* a free-standing (001) film of 6 cation layers cut from polar orthorhombic (Pca21) Hf0.5Zr0.5O2, polar axis c, Hf and Zr in alternate planes, with 1 HF taken up on each face per 26 Å² cell, faces named by its polarization as cut: r2SCAN+rVV10 (remark: not checked against measurements; the film left that phase as it relaxed, and what it became depends on the search) ⟨dM–F⟩ for μ_2-F at the positive polar surface 2.13 Å, avg. Bader charge of F (CN = 2, +P surface) -0.76 e, ⟨dM–O⟩ for μ_3-O at the positive polar surface 2.09 Å, avg. Bader charge of O (CN = 3, +P surface) -1.31 e